First-principles data

tetragonal Y$_3$Pd$_{12}$Cu (space group P4/mmm) was studied in DFT (r2SCAN), where its ρλ figure of merit along the worst transport axis equals 30.1 ×10⁻¹⁶ Ω m² and its charge-current spin polarization P$_j$ equals 4 %.
trigonal TlCdPuBr$_6$ (space group P$\bar{3}$1c) was studied in r²SCAN+U, where its electric field gradient (EFG) V$_{zz}$ at thallium nuclei equals -1.54 ×10²¹ V/m², its asymmetry parameter of the electric field gradient at Tl equals 0.48, its electric field gradient (EFG) V$_{zz}$ at cadmium nuclei equals -0.32 ×10²¹ V/m², its asymmetry parameter of the electric field gradient at Cd equals 0.99, its electric field gradient (EFG) V$_{zz}$ at bromine nuclei equals -13.7 ×10²¹ V/m² and its asymmetry parameter of the electric field gradient at Br equals 0.51.
orthorhombic Cs2 Se3 U1 (space group No. 63) was studied in r²SCAN+rVV10, where its net magnetic moment μ equals 0.00 μ_B/atom.
monoclinic Zn$_2$In$_2$Ga$_3$ (space group C2/m) was studied in DFT (r2SCAN), where its electric field gradient (EFG) V$_{zz}$ at zinc nuclei equals -2.82 ×10²¹ V/m², its asymmetry parameter of the electric field gradient at Zn equals 0.29, its magnitude of C$_Q$(Zn) equals 8.31 MHz, its max. NQR freq. (Zn) equals 2.45 MHz, its electric field gradient (EFG) V$_{zz}$ at indium nuclei equals -6.91 ×10²¹ V/m² and its asymmetry parameter of the electric field gradient at In equals 0.59.
CuAuO2 (space group I4122) was studied in DFT (r2SCAN), where its L* (CIELAB colour) equals 53, its CIE 1976 a* coordinate equals -7, its yellowness (b*) equals -10 and its CIELAB chroma C* equals 12.
Within r²SCAN+U, KNa2CeI6 (space group R3) is found to have a net magnetic moment μ of 0.10 μ_B/atom.
Within r²SCAN+rVV10 shifted to the HSE06 gap, trigonal Ca$_2$PoI$_2$ (space group P$\bar{3}$m1) is found to have a RI at 589 nm (polarization ⊥ c) of 2.33 and a c-axis refractive index at 589 nm of 2.27.
monoclinic BiP$_5$ (space group P2$_1$/m) was studied in DFT (r2SCAN), where its interband imaginary permittivity ε″ at 3 eV equals 20 and its interband imaginary permittivity ε″ at 5 eV equals 11.
Within r²SCAN+rVV10, Rb2Er2TeS6 (space group C2/m) (remark: 4f levels left out) is found to have an energy above the ground-state hull of 13 meV per atom and a density of 4.41 g/cm^3.
Within DFT (r2SCAN), Ca8PdAu5 (space group I-4) is found to have a Pd 4d orbital occupancy per atom of 9.7, a centroid of the occupied Pd 4d PDOS (E$_F$ = 0) of -2.76 eV, an Au 5d orbital occupancy per atom of 9.9 and a centroid of the occupied Au 5d PDOS (E$_F$ = 0) of -4.79 eV.
Within r²SCAN+rVV10, ThTeS (space group Pnma) is found to have a hole effective mass along [001] of 0.36 m₀, a hole effective mass along the b axis of 0.41 m₀ and a hole effective mass along a of 0.97 m₀.
Within DFT (r2SCAN), monoclinic TaNb$_4$Sn (space group C2/m) is found to have a reflectance at 450 nm of 51 %, a reflectance at 550 nm of 56 %, a reflectance at 633 nm of 56 % and a reflectance at 650 nm of 56 %.
Within hybrid DFT (HSE06), trigonal S (space group P3$_2$21) is found to have a calculated lowest direct bandgap of 3.12 eV and a calculated band gap including spin-orbit coupling of 2.91 eV. In the lab, S (Fddd) shows a band gap of 2.5 eV.
orthorhombic Rb$_3$VTe$_2$S$_2$ (space group Fmm2) was studied in r²SCAN+rVV10, where its energy above the ground-state hull equals 84 meV per atom, its atomisation energy per atom equals 3.45 eV per atom, its density equals 3.58 g/cm^3 and its formation energy with SOC equals -1.126 eV per atom.
trigonal Sr$_3$MnNb$_2$O$_9$ (space group P$\bar{3}$m1) was studied in r²SCAN+U, where its Weiss temperature equals -39 K.
Within DFT (r2SCAN), trigonal CaLaPt$_2$P$_2$ (space group P$\bar{3}$m1) is found to have an atomic volume of 20.5 Å3/atom.
orthorhombic Ba$_2$InCrTe$_5$ (space group Cmc2$_1$) was studied in r²SCAN+rVV10, where its centroid of the occupied Cr 3d PDOS (E$_{VBM}$ = 0) equals -2.20 eV, its Te 5s orbital occupancy per atom equals 1.8, its centroid of the occupied Te 5s PDOS (E$_{VBM}$ = 0) equals -10.66 eV, its Te 5p orbital occupancy per atom equals 4.8 and its centroid of the occupied Te 5p PDOS (E$_{VBM}$ = 0) equals -2.19 eV.
Within DFT (r2SCAN), orthorhombic SrCaPd$_2$ (space group Amm2) is found to have an electric field gradient (EFG) V$_{zz}$ at strontium nuclei of 1.11 ×10²¹ V/m², an asymmetry parameter of the electric field gradient at Sr of 0.91, a magnitude of C$_Q$(Sr) of 8.16 MHz, a max. NQR freq. (Sr) of 1.26 MHz, an electric field gradient (EFG) V$_{zz}$ at calcium nuclei of -1.12 ×10²¹ V/m² and an asymmetry parameter of the electric field gradient at Ca of 0.06.
Within DFT (r2SCAN), La8Sn5Te (space group I-4) is found to have an elastic stiffness constant C$_{11}$ of 94.9 GPa, an elastic stiffness constant C$_{12}$ of 28.7 GPa, an elastic stiffness constant C$_{13}$ of 27.0 GPa, an elastic stiffness constant C$_{33}$ of 92.7 GPa, an elastic stiffness constant C$_{44}$ of 21.4 GPa and an elastic stiffness constant C$_{66}$ of 22.4 GPa.
tetragonal Ti$_3$MoMn$_4$ (space group P4/mmm) was studied in DFT (r2SCAN), where its highest spin moment in any atom-centred sphere equals 1.80 μB.
monoclinic CsSnICl$_2$ (space group P2$_1$/m) was studied in r²SCAN+rVV10, where its electric field gradient (EFG) V$_{zz}$ at iodine nuclei equals 39.0 ×10²¹ V/m², its asymmetry parameter of the electric field gradient at I equals 0.12, its magnitude of C$_Q$(I) equals 648 MHz, its max. NQR freq. (I) equals 194 MHz, its electric field gradient (EFG) V$_{zz}$ at chlorine nuclei equals 12.4 ×10²¹ V/m² and its asymmetry parameter of the electric field gradient at Cl equals 0.06.
monoclinic CsTlO (space group C2/m) was studied in r²SCAN+rVV10, where its electric field gradient (EFG) V$_{zz}$ at cesium nuclei equals 5.58 ×10²¹ V/m², its asymmetry parameter of the electric field gradient at Cs equals 0.74, its magnitude of C$_Q$(Cs) equals 0.463 MHz, its max. NQR freq. (Cs) equals 0.093 MHz, its electric field gradient (EFG) V$_{zz}$ at thallium nuclei equals -32.8 ×10²¹ V/m² and its asymmetry parameter of the electric field gradient at Tl equals 0.32.
Within r²SCAN+rVV10, Na3Ac3US8 (space group R-3m) is found to have a ΔE$_f$ of -2.03 eV per atom.
LaCu2Zn10 (space group Fmmm) was studied in DFT (r2SCAN), where its Zn 3d orbital occupancy per atom equals 10 and its centroid of the occupied Zn 3d PDOS (E$_F$ = 0) equals -7.56 eV.